Simulation summary

- Sc3Rh4Ga (R-3m), Cd substituting for Ga, 1 in 4: DFT (PBEsol) substitution energy 1.06 eV
- Ta₂O₅ (Cmmm), tellurium substitutional on tantalum (Te(Ta)), with 12.5% tellurium: r2SCAN meta-GGA cell parameter a 3.862 Å, b 13.06 Å, c lattice constant 3.861 Å, doped-site bond distance d_avg, averaged over the 6 nearest neighbours 2.026 Å, per-atom volume change ΔV/V0 0.868 %
- Sc₂CoIn(110) surface (P4/mmm), 4.5 Å thick: DFT (PBEsol) electron work function 3.73 eV
- FeCo₃Ge (Cmcm): optB88-vdW computed band-gap energy 0.00 eV